1. molybdenum monocarbide (MoC) in No. 109: DFT-r2SCAN theoretical density 8.67 g/cm3, energy relative to the most stable decomposition products 22 meV atom⁻¹, E_coh 6.76 eV/atom, DOS at EF 0.14 per eV per atom; vs observed: MoC (hexagonal): density = 9.06 g/cm³
2. W₂VTiC₄ in No. 166: DFT-r2SCAN site magnetic moment (max.) 0.80 μ_B, μ0M 0.00 T, modulus of the electron spin polarization P(EF) 0.00 %, E(lowest non-FM order) − E(FM) -4 meV per magnetic atom
3. Lu₂PbSe₄ in No. 62: r2SCAN+rVV10 incompressibility 59 GPa
4. Ti2GaO in P63/mmc, (10-12) surface: DFT-r2SCAN WF 3.55 eV